Calculated properties

formula	functional	remark	formation energy [eV]
three-coordinated O vacancy next to the La dopant in HfO2 (Δμ(O) = −3.9 eV)	VASP (PBEsol, Makov-Payne)	Fermi level 2 eV below the conduction edge	2.10
complex of scandium and an adjacent fourfold-coordinated vacancy in ZrO2 with Δμ(O) set to −4 eV	VASP (PBEsol, Makov-Payne)	Fermi level 2 eV below the conduction edge	1.27